Calculated properties

1. aqueous In(OH)F(H2O)-OIn(OH)2(H2O), before any attack on the bond shown by the dash, its lowest tautomer has a proton moved: B3LYP-D4/C-PCM In–O distance to the leaving group 2.131 Å
2. gaseous In(O2CH), name: (formato)indium: ωB97X-D3(BJ) indium–oxygen distance (centre to ligand) 2.345 Å, angle O-In-O 56 °